Simulation summary

formula; space group; method; bulk modulus [GPa]
Sc5Co2; C2/c; PET-OMat-S (machine-learned potential); 69
O4 Sr1 Y2; Cmcm, #63; r2SCAN; 129
Co2 Ge1 Si1 W1; Cmcm, #63; r2SCAN; 227
SnSiGe2Se8; C2; MACE-MPA-0 (machine-learned potential); 17